DFT results

Calculations on a neutral Y vacancy in Y2PdCu3Ga4 in P-4m2 (30-atom cell, from the pure elements) with r2SCAN-L (remark: doubtful: it includes the strain energy of another functional's geometry) yield a formation energy of 3.67 eV. With LAK, we obtain for the neutral point defect Vac_Yb in RuYb₂H₆ in Fm3̄m (36-atom cell, μi = μi(pure element)) (remark: doubtful: it includes the strain energy of another functional's geometry) a formation energy of 7.05 eV. With DFT-HSE06, we obtain for the neutral point defect Te_Sc (site 2 of 2) in Sc₃AsTe₂ in C2/c (36-atom cell, μi = μi(pure element)) (remark: doubtful: it includes the strain energy of another functional's geometry) a formation energy of 2.61 eV. With DFT-r2SCAN, we obtain for a neutral W vacancy (4-fold site) in W3B2 in P4/mbm (30-atom cell, W-rich) a formation energy of 0.91 eV. Calculations on the neutral point defect Vac_Ag in Cu₂Ag in I4/mmm (27-atom supercell, Cu-rich conditions) with SevenNet-l3i5 (machine-learned potential) yield a formation energy of 1.15 eV. Calculations on the neutral point defect Hᵢ in KCsSeF₆ in P312 (27-atom cell, μi = μi(pure element)) with SevenNet-l3i5 (machine-learned potential) yield a formation energy of 2.37 eV. With DFT-r2SCAN, we obtain for the neutral point defect P_N (site 3 of 4) in CaP₂N₄ in Cc (28-atom cell, μi = μi(pure element)) a formation energy of 4.25 eV. With DFT (LDA), we obtain for a neutral Sn-on-Cu antisite in a sheet of Cu2SnBr6 (36-atom cell, from the pure elements) (remark: doubtful: it includes the strain energy of another functional's geometry) a formation energy of -0.78 eV. Calculations on the neutral point defect Ta_Mn in MnTa₃ in Pm3̄n (32-atom supercell, Mn-rich conditions) with DFT-HSE06 (remark: doubtful: it includes the strain energy of another functional's geometry) yield a formation energy of -2.22 eV. With MS2, we obtain for the neutral point defect Ti_Si in TiSiC₂ in P4̄m2 (32-atom cell, μi = μi(pure element)) (remark: doubtful: it includes the strain energy of another functional's geometry) a formation energy of 0.36 eV. With DFT-r2SCAN, we obtain for the neutral point defect Vac_I in TcCs₂Br₄I₂ in I4/mmm (36-atom cell, μi = μi(pure element)) (remark: doubtful: a missing or small moment may come from starting with too little spin, or none) a formation energy of 0.84 eV. Calculations on a neutral Mg interstitial in Mg2OS in Pmmn (32-atom cell, from the pure elements) with DFT-PBEsol yield a formation energy of 5.50 eV. With PET-OMAD-S (machine-learned potential), we obtain for the neutral point defect Vac_Y (3-fold site) in AgPd₂Y₅ in Fmmm (32-atom cell, μi = μi(pure element)) a formation energy of 1.79 eV. Calculations on the neutral point defect Sn_Pb (site 1 of 4) in Sn₃Pb₅S₈ in Pmm2 (32-atom cell, μi = μi(pure element)) with DFT-PBEsol yield a formation energy of 0.19 eV. Calculations on a neutral Al vacancy (next to 2 Ag and 10 Al) in Ag2CuAl4 in Imm2 (35-atom cell, from the pure elements) with DFT-HSE06 (remark: doubtful: it includes the strain energy of another functional's geometry) yield a formation energy of 0.41 eV. With SevenNet-l3i5 (machine-learned potential), we obtain for the neutral point defect Mg_Sr in Sn₂Ag₂Mg₂Sr in R3̄m (28-atom cell, μi = μi(pure element)) a formation energy of 1.81 eV.